Calculated properties

Formula; Space group; Case; Theory; Remark; Result
Cs2KHSe2O8; C2/m, #12; -; r2SCAN; doubtful; hole mass (harmonic mean over directions) 5.539 m_e
Pd2Au2Ag3; C2/m, #12; (110) face, 11.0 Å thick; r²SCAN+SOC; -; surface energy 1.42 J/m2
Mg4Co3RhSi2; Amm2, #38; -; HSE06; -; density of states within about 0.4 eV of the Fermi level 0.326 states/eV per atom
Hg3STe2; Cmc21; (100) surface, 20.0 Å film; LDA; -; electron affinity 4.84 eV
InSbCl6; P312, #149; -; r²SCAN+D3(BJ); -; "lattice constant a 6.601 Å; lattice constant c 6.031 Å"
YP5; P21/m; -; GAM; -; volume 20.6 Å³/atom
NiCuAl2; R3m, #160; -; r²SCAN+rVV10; -; volume 13.0 Å³/atom
SiSn; I-4; -; HSE12; -; "computed widest gap near the Fermi level 1.174 eV; computed gap between filled and empty levels 1.174 eV"
Mg2In7; P-31m; (0001) surface, 14.6 Å film; r2SCAN; -; surface energy 0.53 J/m2
LaScNi2Sn2; P-3m1; (10-10) surface, 15.3 Å film; PET-OMAD-S (machine-learned potential); -; surface energy 1.47 J/m2
Mg3Zn8Sn; P3m1, #156; neutral zinc vacancy (site 3 of 4), 36-atom simulation cell; r²SCAN+D3(BJ); -; density of states within about 0.4 eV of the Fermi level 0.295 states/eV per atom
GdPd2SiGe; Cmcm, #63; -; r2SCAN; -; "energy of mixing from GdPd2Si2 and GdPd2Ge2 in the I4/mmm structure -4.151 meV/atom; Poisson's ratio (Hill average) 0.327; longitudinal speed of sound in a polycrystal 4.715 km/s; transverse speed of sound in a polycrystal 2.391 km/s; elastic Debye temperature 305.8 K"
Zr3S2; Fmmm, #69; -; r2SCAN; -; volume 19.5 Å³/atom
CoNiCu2; R-3m; -; PBEsol; -; formation energy 0.08 eV/atom
Fr2As3; Fmmm; -; HSE06; -; electron effective mass 0.43 m_e
TiAg2Al; P4/mmm, #123; (110) face, 4.2 Å thick; r²SCAN+rVV10; -; work function 4.34 eV
Ga6P2As3Sb; Cm, #8; -; r2SCAN; -; computed smallest direct gap 0.703 eV
Fe2Pd8Al; C2/m, #12; (100) face, 19.8 Å thick; PBEsol; -; work function 4.46 eV
Cu2In2SiS6; Cc; -; HSE06; -; "computed widest gap near the Fermi level 1.702 eV; computed gap between filled and empty levels 1.702 eV"
KGaH2; Cmcm, #63; (001) face, 13.5 Å thick; PBEsol; -; surface energy 0.60 J/m2
LaGa2; P6/mmm, #191; -; SevenNet-0 (machine-learned potential); -; "shear modulus (Hill average) 17.57 GPa; Young's modulus (Hill average) 48.41 GPa; elastic constant C11 100.8 GPa; elastic constant C12 68.85 GPa; elastic constant C13 49.16 GPa; elastic constant C33 75.03 GPa"
MgCN2; Pnma, #62; (010) face, 8.1 Å thick; HSE06; -; ionization potential 6.11 eV
Sr3Au2Ga4; C2/m; (001) surface, 16.9 Å film; r2SCAN; -; work function 2.49 eV
Y4ScAs5; I4/m, #87; (001) face, 8.5 Å thick; r²SCAN+SOC; doubtful: it includes the strain energy of another functional's geometry; surface energy 0.73 J/m2